slab model of the orthorhombic Pca21 ZrO2 (101) surface (free-standing, 8 cation layers), polar axis c, with 1 × (O²⁻ added on the positive face and O²⁻ taken off on the negative face) per 37 Å² cell by r2SCAN+rVV10 (remark: not checked against measurements; the k-mesh can miss a band edge) → bulk-based EA of the positively polarized surface 2.37 eV, electron affinity from the bulk CBM at the negative polar surface 1.16 eV
gas-phase oxidative addition Rh(C2H4)Cp + H2 → RhH2(C2H4)Cp by ωB97X-D3(BJ) → atomic charge of Rh in the first reactant from Hirshfeld population analysis 0.31 e, reactive hydrogen–hydrogen bond length in the second reactant 0.76 Å, Mayer bond index of the reacting H–H bond of the second reactant 1.00